Relaxed structures from a DFT study of Sn on Zn's site at the threading edge (a-type) dislocation in ZnO (P63mc)

They can include metastable forms and reference structures, such as a clean host or a free molecule. Learned potentials proposed many of the starting structures, and made any amorphous part.

The defect in the perfect supercell (O336SnZn335, charge -2), relaxed in r2SCAN:
672
Lattice="17.7938 -19.6126 0 21.0291 19.6126 0 0 0 10.4225" pbc="T T T"
Sn 17.793 -17.743 0.032
Zn 16.131 -14.883 0.01
Zn 19.457 -14.883 0.01
Zn 1.646 -1.002 0.01
Zn 37.176 -1.003 0.01
Zn 3.308 1.878 0.009
Zn 35.514 1.877 0.009
O 16.177 -14.932 1.985
O 19.41 -14.931 1.985
O 22.65 -14.94 1.974
O 11.32 -12.139 1.971
O 14.55 -12.132 1.975
O 17.794 -12.132 1.976
O 21.037 -12.131 1.974
O 24.267 -12.138 1.97
O 9.704 -9.338 1.969
O 12.937 -9.334 1.97
O 16.175 -9.335 1.971
O 19.413 -9.335 1.97
O 22.651 -9.334 1.968
O 25.884 -9.338 1.966
O 8.088 -6.539 1.968
O 11.321 -6.535 1.967
O 14.558 -6.536 1.967
O 17.794 -6.536 1.966
O 21.03 -6.535 1.965
O 24.267 -6.535 1.964
O 27.501 -6.537 1.964
O 30.735 -6.54 1.966
O 6.472 -3.739 1.971
O 9.706 -3.736 1.967
O 12.941 -3.735 1.964
O 16.176 -3.735 1.963
O 19.412 -3.735 1.962
O 22.647 -3.735 1.962
O 25.883 -3.735 1.963
O 29.117 -3.736 1.965
O 32.351 -3.74 1.969
O 1.626 -0.939 1.985
O 4.858 -0.938 1.975
O 8.091 -0.934 1.969
O 11.325 -0.934 1.964
O 14.56 -0.934 1.961
O 17.794 -0.934 1.96
O 21.029 -0.934 1.959
O 24.264 -0.933 1.96
O 27.498 -0.933 1.963
O 30.731 -0.934 1.968
O 33.964 -0.938 1.974
O 37.196 -0.939 1.985
O 3.243 1.863 1.984
O 6.481 1.871 1.972
O 9.712 1.869 1.966
O 12.944 1.869 1.962
O 16.178 1.868 1.959
O 19.412 1.868 1.958
O 22.645 1.869 1.959
O 25.879 1.869 1.962
O 29.111 1.87 1.966
O 32.341 1.871 1.973
O 35.579 1.862 1.984
O 8.091 4.672 1.969
O 11.325 4.671 1.964
O 14.56 4.67 1.961
O 17.794 4.67 1.959
O 21.029 4.67 1.96
O 24.263 4.671 1.961
O 27.497 4.671 1.965
O 30.732 4.672 1.969
O 33.967 4.672 1.974
O 9.708 7.473 1.965
O 12.942 7.471 1.963
O 16.177 7.471 1.962
O 19.412 7.471 1.962
O 22.646 7.471 1.963
O 25.881 7.472 1.965
O 29.115 7.472 1.967
O 11.324 10.273 1.964
O 14.559 10.27 1.965
O 17.794 10.271 1.966
O 21.029 10.271 1.967
O 24.264 10.271 1.967
O 27.499 10.271 1.968
O 16.175 13.068 1.969
O 19.412 13.071 1.971
O 22.646 13.071 1.972
O 25.883 13.069 1.97
O 17.791 15.864 1.974
O 21.029 15.872 1.976
O 24.267 15.865 1.975
O 17.794 -17.745 2.159
Zn 14.551 -15.873 2.603
Zn 21.036 -15.872 2.603
Zn 12.934 -13.07 2.603
Zn 22.654 -13.069 2.602
Zn 16.17 -13.05 2.605
Zn 19.419 -13.05 2.604
Zn 11.32 -10.27 2.598
Zn 14.554 -10.26 2.6
Zn 17.794 -10.26 2.601
Zn 21.035 -10.26 2.599
Zn 24.268 -10.269 2.596
Zn 27.502 -10.272 2.593
Zn 9.706 -7.471 2.596
Zn 12.94 -7.464 2.596
Zn 16.176 -7.463 2.596
Zn 19.413 -7.463 2.595
Zn 22.65 -7.464 2.594
Zn 25.883 -7.469 2.593
Zn 29.116 -7.473 2.593
Zn 4.861 -4.679 2.601
Zn 8.093 -4.672 2.596
Zn 11.325 -4.667 2.594
Zn 14.56 -4.665 2.592
Zn 17.795 -4.665 2.591
Zn 21.03 -4.665 2.591
Zn 24.264 -4.666 2.591
Zn 27.497 -4.67 2.592
Zn 30.73 -4.674 2.594
Zn 3.253 -1.886 2.605
Zn 6.481 -1.873 2.6
Zn 9.712 -1.868 2.594
Zn 12.945 -1.866 2.591
Zn 16.178 -1.865 2.589
Zn 19.412 -1.865 2.588
Zn 22.646 -1.866 2.588
Zn 25.879 -1.867 2.59
Zn 29.11 -1.87 2.593
Zn 32.341 -1.874 2.599
Zn 35.569 -1.887 2.604
Zn 4.878 0.928 2.603
Zn 8.101 0.933 2.597
Zn 11.331 0.934 2.592
Zn 14.563 0.935 2.588
Zn 17.795 0.935 2.587
Zn 21.028 0.935 2.586
Zn 24.26 0.934 2.588
Zn 27.492 0.934 2.592
Zn 30.721 0.932 2.597
Zn 33.945 0.927 2.603
Zn 6.478 3.739 2.601
Zn 9.712 3.737 2.594
Zn 12.945 3.736 2.589
Zn 16.178 3.735 2.587
Zn 19.411 3.735 2.587
Zn 22.645 3.735 2.588
Zn 25.878 3.736 2.59
Zn 29.111 3.736 2.594
Zn 32.344 3.739 2.601
Zn 8.093 6.54 2.596
Zn 11.326 6.537 2.592
Zn 14.56 6.536 2.589
Zn 17.794 6.535 2.589
Zn 21.028 6.535 2.589
Zn 24.262 6.536 2.591
Zn 27.496 6.537 2.593
Zn 30.73 6.539 2.597
Zn 12.941 9.337 2.592
Zn 16.176 9.335 2.592
Zn 19.411 9.335 2.593
Zn 22.646 9.335 2.594
Zn 25.881 9.336 2.594
Zn 29.116 9.339 2.596
Zn 14.555 12.135 2.594
Zn 17.792 12.134 2.596
Zn 21.029 12.134 2.598
Zn 24.265 12.135 2.598
Zn 27.502 12.137 2.597
Zn 16.167 14.932 2.599
Zn 19.41 14.934 2.603
Zn 22.647 14.934 2.603
Zn 21.029 17.736 2.604
Zn 17.794 -15.808 2.679
Zn 1.677 0.9 2.679
Zn 37.145 0.899 2.679
O 14.549 -15.871 4.579
O 17.794 -15.854 4.641
O 21.038 -15.871 4.578
O 12.939 -13.071 4.58
O 16.173 -13.059 4.581
O 19.415 -13.059 4.581
O 22.649 -13.07 4.579
O 11.323 -10.271 4.575
O 14.557 -10.264 4.577
O 17.794 -10.266 4.578
O 21.031 -10.264 4.576
O 24.265 -10.27 4.573
O 27.499 -10.273 4.571
O 9.707 -7.471 4.574
O 12.941 -7.467 4.573
O 16.177 -7.467 4.573
O 19.412 -7.467 4.573
O 22.647 -7.467 4.571
O 25.881 -7.471 4.57
O 29.116 -7.473 4.57
O 4.858 -4.676 4.578
O 8.091 -4.671 4.574
O 11.325 -4.668 4.572
O 14.559 -4.668 4.57
O 17.794 -4.668 4.569
O 21.029 -4.668 4.568
O 24.264 -4.668 4.568
O 27.498 -4.67 4.569
O 30.732 -4.672 4.572
O 3.245 -1.879 4.581
O 6.475 -1.871 4.577
O 9.709 -1.869 4.572
O 12.943 -1.868 4.568
O 16.177 -1.867 4.566
O 19.412 -1.867 4.565
O 22.646 -1.867 4.566
O 25.88 -1.868 4.567
O 29.114 -1.87 4.571
O 32.347 -1.872 4.576
O 35.577 -1.879 4.58
O 1.636 0.923 4.641
O 4.867 0.93 4.579
O 8.096 0.933 4.574
O 11.327 0.934 4.569
O 14.561 0.934 4.566
O 17.794 0.934 4.564
O 21.029 0.934 4.564
O 24.262 0.934 4.566
O 27.495 0.933 4.569
O 30.727 0.932 4.574
O 33.956 0.93 4.579
O 37.186 0.923 4.641
O 6.474 3.737 4.578
O 9.708 3.736 4.571
O 12.942 3.736 4.567
O 16.177 3.736 4.565
O 19.412 3.737 4.564
O 22.646 3.737 4.565
O 25.881 3.736 4.568
O 29.115 3.736 4.572
O 32.348 3.737 4.579
O 8.089 6.539 4.573
O 11.323 6.538 4.569
O 14.559 6.538 4.567
O 17.794 6.538 4.567
O 21.029 6.538 4.567
O 24.264 6.538 4.569
O 27.499 6.538 4.571
O 30.734 6.539 4.575
O 12.939 9.338 4.569
O 16.175 9.339 4.569
O 19.411 9.339 4.57
O 22.647 9.339 4.571
O 25.883 9.339 4.572
O 29.119 9.339 4.573
O 14.556 12.138 4.572
O 17.793 12.139 4.574
O 21.029 12.139 4.576
O 24.266 12.139 4.575
O 27.503 12.138 4.574
O 16.17 14.936 4.576
O 19.41 14.938 4.58
O 22.648 14.938 4.581
O 21.029 17.733 4.58
Zn 17.793 -17.744 5.202
Zn 16.149 -14.92 5.213
Zn 19.439 -14.92 5.212
Zn 22.66 -14.935 5.209
Zn 11.317 -12.136 5.204
Zn 14.55 -12.128 5.208
Zn 17.794 -12.13 5.209
Zn 21.038 -12.127 5.207
Zn 24.271 -12.135 5.203
Zn 9.704 -9.338 5.202
Zn 12.937 -9.332 5.203
Zn 16.175 -9.331 5.204
Zn 19.413 -9.331 5.203
Zn 22.652 -9.331 5.201
Zn 25.885 -9.336 5.199
Zn 8.09 -6.539 5.202
Zn 11.323 -6.534 5.2
Zn 14.559 -6.532 5.2
Zn 17.795 -6.531 5.199
Zn 21.03 -6.532 5.198
Zn 24.266 -6.533 5.197
Zn 27.499 -6.537 5.197
Zn 30.732 -6.541 5.199
Zn 6.476 -3.739 5.204
Zn 9.709 -3.735 5.2
Zn 12.943 -3.733 5.197
Zn 16.178 -3.732 5.196
Zn 19.412 -3.732 5.195
Zn 22.646 -3.733 5.195
Zn 25.881 -3.734 5.196
Zn 29.113 -3.737 5.198
Zn 32.346 -3.741 5.202
Zn 1.623 -0.968 5.213
Zn 37.199 -0.969 5.213
Zn 4.862 -0.938 5.208
Zn 8.095 -0.935 5.202
Zn 11.328 -0.933 5.197
Zn 14.562 -0.932 5.194
Zn 17.795 -0.932 5.193
Zn 21.029 -0.932 5.192
Zn 24.262 -0.933 5.194
Zn 27.495 -0.934 5.197
Zn 30.727 -0.936 5.201
Zn 33.96 -0.94 5.207
Zn 3.268 1.881 5.212
Zn 6.486 1.87 5.205
Zn 9.715 1.869 5.199
Zn 12.946 1.869 5.195
Zn 16.179 1.869 5.192
Zn 19.412 1.869 5.192
Zn 22.644 1.869 5.192
Zn 25.877 1.868 5.195
Zn 29.107 1.869 5.199
Zn 32.336 1.869 5.205
Zn 35.554 1.88 5.212
Zn 8.096 4.673 5.202
Zn 11.328 4.67 5.197
Zn 14.561 4.669 5.194
Zn 17.795 4.669 5.193
Zn 21.028 4.669 5.193
Zn 24.262 4.669 5.195
Zn 27.495 4.67 5.198
Zn 30.727 4.672 5.203
Zn 33.957 4.677 5.21
Zn 9.71 7.473 5.199
Zn 12.943 7.47 5.196
Zn 16.177 7.469 5.195
Zn 19.411 7.468 5.196
Zn 22.646 7.469 5.197
Zn 25.88 7.469 5.198
Zn 29.114 7.471 5.201
Zn 11.324 10.273 5.198
Zn 14.557 10.268 5.198
Zn 17.793 10.268 5.199
Zn 21.029 10.268 5.2
Zn 24.264 10.268 5.201
Zn 27.5 10.27 5.201
Zn 16.172 13.066 5.202
Zn 19.41 13.066 5.204
Zn 22.648 13.066 5.205
Zn 25.885 13.067 5.203
Zn 17.786 15.862 5.207
Zn 21.029 15.862 5.211
Zn 24.271 15.863 5.208
O 17.793 -17.745 7.205
O 16.152 -14.924 7.189
O 19.435 -14.924 7.188
O 22.656 -14.936 7.188
O 11.319 -12.136 7.182
O 14.551 -12.13 7.185
O 17.794 -12.134 7.187
O 21.036 -12.13 7.184
O 24.269 -12.136 7.181
O 9.703 -9.337 7.179
O 12.937 -9.333 7.181
O 16.175 -9.335 7.182
O 19.413 -9.335 7.181
O 22.651 -9.333 7.179
O 25.884 -9.337 7.177
O 8.088 -6.538 7.179
O 11.321 -6.535 7.178
O 14.558 -6.535 7.178
O 17.794 -6.535 7.177
O 21.03 -6.535 7.176
O 24.267 -6.535 7.175
O 27.501 -6.537 7.175
O 30.735 -6.539 7.177
O 6.472 -3.739 7.181
O 9.706 -3.736 7.178
O 12.941 -3.735 7.175
O 16.177 -3.735 7.174
O 19.412 -3.735 7.173
O 22.647 -3.735 7.173
O 25.883 -3.735 7.173
O 29.116 -3.737 7.176
O 32.35 -3.739 7.18
O 1.62 -0.964 7.189
O 37.202 -0.964 7.188
O 4.857 -0.937 7.186
O 8.091 -0.935 7.179
O 11.325 -0.934 7.175
O 14.56 -0.934 7.172
O 17.794 -0.934 7.171
O 21.029 -0.934 7.17
O 24.264 -0.934 7.172
O 27.498 -0.934 7.174
O 30.731 -0.935 7.179
O 33.966 -0.937 7.186
O 3.261 1.88 7.188
O 6.482 1.87 7.183
O 9.712 1.869 7.177
O 12.944 1.869 7.173
O 16.178 1.868 7.17
O 19.412 1.868 7.169
O 22.645 1.869 7.17
O 25.879 1.869 7.173
O 29.11 1.87 7.177
O 32.34 1.869 7.183
O 35.56 1.88 7.188
O 8.094 4.673 7.179
O 11.326 4.671 7.175
O 14.56 4.67 7.172
O 17.794 4.67 7.171
O 21.029 4.67 7.171
O 24.263 4.67 7.172
O 27.496 4.671 7.176
O 30.729 4.672 7.18
O 33.96 4.676 7.188
O 9.708 7.473 7.177
O 12.942 7.471 7.174
O 16.177 7.471 7.173
O 19.412 7.471 7.173
O 22.646 7.471 7.174
O 25.881 7.471 7.176
O 29.115 7.472 7.178
O 11.324 10.273 7.175
O 14.558 10.27 7.175
O 17.794 10.27 7.177
O 21.029 10.271 7.178
O 24.264 10.271 7.178
O 27.499 10.271 7.178
O 16.174 13.068 7.179
O 19.411 13.068 7.182
O 22.647 13.069 7.183
O 25.883 13.069 7.181
O 17.789 15.865 7.184
O 21.029 15.865 7.189
O 24.268 15.865 7.185
Zn 17.793 -15.839 7.729
Zn 1.649 0.915 7.73
Zn 37.172 0.915 7.73
Zn 14.543 -15.868 7.822
Zn 21.044 -15.868 7.822
Zn 12.934 -13.066 7.811
Zn 16.17 -13.053 7.816
Zn 19.418 -13.053 7.815
Zn 22.654 -13.066 7.81
Zn 11.32 -10.268 7.809
Zn 14.554 -10.26 7.81
Zn 17.794 -10.261 7.81
Zn 21.034 -10.259 7.809
Zn 24.269 -10.267 7.807
Zn 27.502 -10.272 7.804
Zn 9.706 -7.47 7.807
Zn 12.94 -7.464 7.807
Zn 16.177 -7.463 7.807
Zn 19.413 -7.463 7.806
Zn 22.649 -7.463 7.804
Zn 25.883 -7.468 7.803
Zn 29.116 -7.473 7.803
Zn 4.861 -4.679 7.81
Zn 8.093 -4.671 7.807
Zn 11.325 -4.667 7.805
Zn 14.56 -4.665 7.803
Zn 17.795 -4.665 7.802
Zn 21.03 -4.665 7.802
Zn 24.264 -4.666 7.802
Zn 27.497 -4.67 7.803
Zn 30.729 -4.673 7.805
Zn 3.251 -1.884 7.815
Zn 6.48 -1.872 7.809
Zn 9.712 -1.868 7.805
Zn 12.945 -1.866 7.802
Zn 16.178 -1.865 7.8
Zn 19.412 -1.865 7.799
Zn 22.645 -1.866 7.799
Zn 25.879 -1.867 7.801
Zn 29.111 -1.87 7.804
Zn 32.342 -1.874 7.809
Zn 35.571 -1.885 7.815
Zn 4.875 0.929 7.814
Zn 8.102 0.933 7.807
Zn 11.331 0.934 7.802
Zn 14.563 0.935 7.799
Zn 17.795 0.935 7.798
Zn 21.028 0.935 7.798
Zn 24.26 0.934 7.799
Zn 27.492 0.933 7.802
Zn 30.721 0.931 7.806
Zn 33.947 0.928 7.814
Zn 6.482 3.738 7.809
Zn 9.713 3.737 7.804
Zn 12.945 3.736 7.8
Zn 16.178 3.735 7.798
Zn 19.411 3.735 7.798
Zn 22.645 3.735 7.799
Zn 25.877 3.735 7.801
Zn 29.11 3.736 7.805
Zn 32.341 3.737 7.81
Zn 8.094 6.54 7.806
Zn 11.326 6.537 7.803
Zn 14.56 6.536 7.8
Zn 17.794 6.535 7.8
Zn 21.028 6.535 7.8
Zn 24.262 6.536 7.802
Zn 27.496 6.537 7.804
Zn 30.73 6.539 7.808
Zn 12.941 9.337 7.803
Zn 16.175 9.335 7.803
Zn 19.411 9.335 7.803
Zn 22.646 9.335 7.804
Zn 25.881 9.336 7.805
Zn 29.116 9.339 7.806
Zn 14.554 12.135 7.805
Zn 17.791 12.134 7.807
Zn 21.029 12.134 7.808
Zn 24.266 12.134 7.809
Zn 27.503 12.137 7.807
Zn 16.167 14.932 7.808
Zn 19.407 14.932 7.812
Zn 22.65 14.932 7.812
Zn 21.029 17.727 7.823
O 17.794 -15.768 9.741
O 1.709 0.881 9.742
O 37.113 0.88 9.742
O 14.55 -15.871 9.804
O 21.038 -15.871 9.804
O 12.936 -13.067 9.79
O 22.652 -13.067 9.789
O 16.165 -13.039 9.794
O 19.423 -13.038 9.794
O 11.322 -10.269 9.787
O 14.554 -10.255 9.787
O 17.794 -10.259 9.788
O 21.034 -10.255 9.786
O 24.266 -10.269 9.785
O 27.499 -10.273 9.782
O 9.708 -7.471 9.785
O 12.94 -7.464 9.784
O 16.176 -7.464 9.784
O 19.412 -7.464 9.784
O 22.648 -7.464 9.782
O 25.881 -7.47 9.781
O 29.115 -7.473 9.781
O 4.865 -4.683 9.787
O 8.093 -4.673 9.785
O 11.325 -4.668 9.783
O 14.56 -4.667 9.781
O 17.794 -4.666 9.78
O 21.029 -4.667 9.779
O 24.264 -4.667 9.779
O 27.497 -4.671 9.78
O 30.729 -4.674 9.783
O 3.26 -1.895 9.794
O 6.482 -1.874 9.787
O 9.711 -1.869 9.783
O 12.944 -1.867 9.78
O 16.177 -1.867 9.777
O 19.412 -1.867 9.777
O 22.645 -1.867 9.777
O 25.879 -1.868 9.778
O 29.111 -1.871 9.782
O 32.34 -1.876 9.786
O 35.562 -1.897 9.793
O 4.888 0.926 9.792
O 8.105 0.931 9.784
O 11.331 0.933 9.78
O 14.562 0.934 9.777
O 17.795 0.935 9.775
O 21.028 0.935 9.775
O 24.261 0.934 9.777
O 27.492 0.933 9.78
O 30.717 0.93 9.784
O 33.934 0.925 9.792
O 6.479 3.738 9.788
O 9.71 3.737 9.783
O 12.943 3.736 9.778
O 16.177 3.736 9.776
O 19.412 3.737 9.776
O 22.646 3.736 9.777
O 25.88 3.736 9.779
O 29.113 3.736 9.783
O 32.344 3.737 9.789
O 8.091 6.54 9.784
O 11.324 6.538 9.78
O 14.559 6.538 9.778
O 17.794 6.538 9.778
O 21.029 6.538 9.778
O 24.264 6.538 9.78
O 27.499 6.538 9.782
O 30.733 6.539 9.786
O 12.939 9.337 9.78
O 16.175 9.338 9.781
O 19.411 9.338 9.782
O 22.647 9.338 9.782
O 25.883 9.338 9.783
O 29.119 9.339 9.784
O 14.553 12.135 9.782
O 17.792 12.136 9.785
O 21.029 12.137 9.787
O 24.267 12.137 9.787
O 27.505 12.136 9.785
O 16.164 14.929 9.786
O 19.408 14.934 9.79
O 22.65 14.934 9.791
O 21.029 17.733 9.805
Zn 22.669 -14.93 10.419
Zn 11.314 -12.134 10.416
Zn 14.54 -12.114 10.42
Zn 17.794 -12.12 10.42
Zn 21.049 -12.114 10.419
Zn 24.274 -12.133 10.414
Zn 9.703 -9.337 10.413
Zn 12.934 -9.327 10.415
Zn 16.175 -9.327 10.415
Zn 19.414 -9.327 10.415
Zn 22.655 -9.326 10.413
Zn 25.886 -9.335 10.411
Zn 8.09 -6.54 10.413
Zn 11.322 -6.532 10.412
Zn 14.559 -6.53 10.411
Zn 17.795 -6.53 10.411
Zn 21.031 -6.53 10.41
Zn 24.267 -6.531 10.409
Zn 27.499 -6.537 10.409
Zn 30.731 -6.542 10.41
Zn 6.478 -3.742 10.415
Zn 9.71 -3.735 10.412
Zn 12.944 -3.732 10.409
Zn 16.178 -3.731 10.407
Zn 19.412 -3.731 10.406
Zn 22.647 -3.732 10.406
Zn 25.88 -3.734 10.407
Zn 29.112 -3.738 10.41
Zn 32.343 -3.744 10.414
Zn 4.87 -0.943 10.419
Zn 8.098 -0.936 10.413
Zn 11.33 -0.933 10.409
Zn 14.562 -0.932 10.406
Zn 17.795 -0.931 10.404
Zn 21.028 -0.932 10.404
Zn 24.261 -0.932 10.405
Zn 27.493 -0.934 10.408
Zn 30.723 -0.937 10.412
Zn 33.952 -0.945 10.419
Zn 6.503 1.872 10.418
Zn 9.721 1.87 10.411
Zn 12.949 1.869 10.406
Zn 16.18 1.869 10.404
Zn 19.412 1.869 10.403
Zn 22.643 1.869 10.404
Zn 25.874 1.869 10.407
Zn 29.101 1.869 10.411
Zn 32.319 1.871 10.418
Zn 8.1 4.674 10.413
Zn 11.33 4.671 10.408
Zn 14.562 4.669 10.405
Zn 17.795 4.669 10.404
Zn 21.028 4.669 10.404
Zn 24.261 4.669 10.406
Zn 27.493 4.67 10.409
Zn 30.723 4.673 10.414
Zn 33.948 4.682 10.419
Zn 9.711 7.474 10.41
Zn 12.943 7.469 10.408
Zn 16.177 7.468 10.407
Zn 19.411 7.468 10.407
Zn 22.645 7.468 10.408
Zn 25.879 7.469 10.41
Zn 29.113 7.471 10.412
Zn 11.324 10.272 10.409
Zn 14.557 10.266 10.409
Zn 17.793 10.266 10.41
Zn 21.028 10.266 10.411
Zn 24.264 10.267 10.412
Zn 27.5 10.268 10.412
Zn 16.17 13.06 10.414
Zn 19.409 13.062 10.416
Zn 22.648 13.062 10.416
Zn 25.887 13.062 10.415
Zn 17.78 15.846 10.42
Zn 24.277 15.847 10.42
Zn 21.029 15.851 10.421
